SiO$_{2}$/Si(110), Si dangling bond (backed by three Si, a centre of the Pb family) near the interface, 0.9 Å into the Si from interface 1, total charge 0, reaction: Si• + NH3 → Si-NH2 + H by DFT (r2SCAN) (remark: one path at one site in one model; the released atom ends up bonded, not free; an end point may not be fully relaxed; the path dips below its start; not checked against measurements) => energy of the initial state with respect to the neutral dangling bond plus free NH$_{3}$ 0.17 eV